First-principles data

adsorbate-free Ta (110) facet, surface Ta atom (bonded to 10 Ta, and to S of the adsorbate; 0.1 Å above the adsorbate-free surface's top heavy atom; one of 2 alike) beside intact adsorbed EtSH, surface concentration Γ = 0.81 nm⁻²; r²SCAN on r²SCAN+rVV10 geometries (remark: at best metastable, as a reacted form is lower); Bader charge on Ta in the ground state: 0.15 e; atoms-in-molecules (AIM) charge on Ta with the core vacancy present and its charge counted: -0.58 e